DFT results

r2SCAN gives K1 Na2 S1 (P-3m1) a net spin moment of 0.0 Bohr magnetons per atom.
r2SCAN gives Au1 Co3 N1 (Pm-3m) an enthalpy of formation of 0.0 eV/atom.
r²SCAN+rVV10 predicts that CsRbPdP2 (Cmcm) has a net spin moment of 0.0 Bohr magnetons per atom.
PBEsol gives Ba2 Pt1 (P-3m1) a line resistivity at 8 nm linewidth and 300 K (square cross-section) of 54.4 μΩ·cm.